## NaSi2N3(110) slab (Cmc21, No. 36), 9.5 Å slab
LDA results
electron affinity: 1.7 eV

## InGaAlAs3 (Imm2), (010) surface, 8.2 Å film
PBE0@PBE results
electron affinity: 3.4 eV

## beta-silver aluminate(010) slab, 6.9 Å slab
RPBE results
electron affinity: 4.7 eV

## Ga3PAsSb(11-20) slab (P3m1, No. 156), 6.1 Å slab
PBEsol results
electron affinity: 4.9 eV